[r²SCAN+rVV10] amorphous SiO₂ with 4.1 OH/nm², loss peak (mostly the O-H stretch of hydrogen-bonded OH bonded to Si; the lower in wavenumber of 2 such) in the infrared difference spectrum (after less before, reacting groups only, field normal to the surface, 20 cm-1 line width) of the step O-H* + O-Hf(C5H5)(NMe2)2* → (O)2Hf(C5H5)(NMe2)* + HNMe2 (earlier: HfCp(NMe2)3 binds at O-H and loses NMe2 as HNMe2), simulation cell of 1.5 nm² (remark: not checked against measurements; one small patch, and a learned potential made the glass; the product may have lower forms): magnitude of the negative IR difference peak per cell, as the intensity of one line of equal height = 400 km/mol